Ni4Au2Si7, (001) film, about 8 Å thick, with Pd for the outermost Ni by LDA -> calculated band gap 0.00 eV
Ni2AgSn4 in C2/m by HSE06 -> calculated band gap 0.00 eV
Nb4 Ta3 in I4/mmm by HSE06 -> calculated band gap 0.00 eV
CsKSiH6 in F-43m by PBEsol -> calculated band gap 2.04 eV